Formula & Space group & Functional & Heat of formation [eV per atom] \\
\hline
Tl$_2$CsBS$_3$ & P2$_1$/m, No. 11 & r2SCAN+rVV10 & -0.79 \\